Computed values

formula  system  method  remark  core-level Al 2p3/2 binding-energy shift (relative to the substrate's own line) [eV]
bare AlN(10-10)  surface Al atom (bonded to 3 N, and to C of the adsorbate; level with the adsorbate-free surface's top heavy atom) beside reacted AlEt3 (split into C4H10Al (on Al and N) and C2H5 (on Al)), coverage 1.08 per nm²  PBEsol ΔSCF on r2SCAN+rVV10 geometries  its lab check passed, but had no case like this; other products may be lower  0.83